| Crystal | Symmetry | Case | Functional | Remark | Result |
|---|---|---|---|---|---|
| PtPdTe2Se2(010) | P21/c, no. 14 | 6.5 Å film | HSE06 | - | VBM depth below vacuum 5.62 eV |
| Sr-Ni-Al compound SrNiAl2 | R3m, no. 160 | (11-20) facet, 10.5 Å film | r2SCAN+rVV10 | - | surface energy γ 1.16 J/m² |
| V4AlSe8 | F-43m | Sn substituting for V, 1 in 8 | r2SCAN | doubtful: the cells may be in different spin or electronic states, so their differences needn't come from the stated change | substitutional energy 0.94 eV |
| Ni-Pt-Bi compound NiPtBi2 | P-3m1, no. 164 | - | mBEEF | - | density of states within about 0.2 eV of the Fermi energy 0.538 states/eV per atom; average band velocity magnitude at EF 7.498 10⁵ m/s |
| Ca2TiPd3Sb4 | C222 | P substituting for Sb (site 1 of 3), 1 in 12 | MS-B86bl | doubtful: it includes the strain energy of another functional's geometry | substitutional energy 0.37 eV |
| Co2AlGe2 (cobalt aluminum germanide) | - | (0001)-oriented slab, about 9 Å thick (on the ordered crystal's own axes), with Si for the outermost Ge | PBEsol | - | average nearest-neighbor distance ⟨dNN⟩ 2.325 Å; geometric thickness (center to center of the outermost atoms) 7.688 Å; nearest-neighbour separation between a substitutional atom and the host film 2.260 Å |
| Sr2Bi2O2S3 | C2/m | (010) surface, 4.0 Å film | PBEsol | - | electron affinity 2.66 eV |
| TiNbC | R3m | Si substituting for C (site 2 of 2), 1 in 8 | PBEsol | - | substitutional energy 2.95 eV |